Computed values

TiSeTe, sheet by hybrid DFT (HSE06) => calculated smallest direct gap 1.337 eV
KLiTa₂S₆ in R3 by MACE-MPA-0 (machine-learned potential) => lowest optical phonon at the zone centre (negative if imaginary) -25.99 cm⁻¹
ZrRuN₂ in R3̄m by DFT (PBEsol) => density 8.851 g/cm³, mean distance to the nearest neighbour 2.173 Å, lattice constant a 3.286 Å, lattice constant c 13.26 Å, mean distance from the Ru site to its 6 nearest neighbours 2.148 Å
ordered Na₀.₅Li₀.₅Se in P6₃/mmc by PET-OMAD-S+D3(BJ) (machine-learned potential) => volume 20 Å³ per atom
fcc cobalt, +1.5% [111] uniaxial strain by DFT (PBE) => net moment 1.7 μB per atom [measured: unstrained Co (fcc, Fm-3m): saturation moment per atom = 1.7 μB (bulk phase value)]
ReNbS₂Te₂, sheet, strained +2.4% along both in-plane axes by DFT (PBEsol) => calculated band gap 0.4 eV
rhombohedral FeF3 in R-3c, +1.5% biaxial strain in the (0001) plane by HSE03 => net moment 0.0 μB per atom
ordered CdSe₀.₂₅Te₀.₇₅ in Cm by DFT (PBE) => volume 35 Å³ per atom
Pt₂PdNiSi₄ in Pm by DFT (r2SCAN) => volume 14 Å³ per atom
tetragonal iron(II) sulfide by r²SCAN+rVV10 => density of states within about 0.2 eV of the Fermi level 0.451 states/eV per atom, mean Fermi velocity 3.590 10⁵ m/s, shear modulus (Hill average) 33.44 GPa, Young's modulus (Hill average) 84.19 GPa, elastic constant C11 174.2 GPa, elastic constant C12 116.2 GPa
YVB₃C in Pbam by DFT (PBE) => net moment 0.0 μB per atom
WVSe₃Te in P3m1 by rev-vdW-DF2 => volume 21 Å³ per atom